Formula	Space group	Case	Functional	Remark	Result
GeSiSn2	Pmm2	-1.5% uniaxial strain parallel to [100]	DFT-PBE	-	volume 28.5 Å³/atom
SnSSe	C2/m	-	DFT (LDA)	-	hole mass (harmonic mean over directions) 0.461 m_e
N8PbSi5	R-3m	ε_biax = +3% in the (0001) plane	DFT-r2SCAN	without LO-TO splitting	highest zone-center phonon frequency 835 cm-1
CdPb6Se8Zn	P2/m	-	RPBE	doubtful: it includes the strain energy of another functional's geometry	formation energy -0.58 eV/atom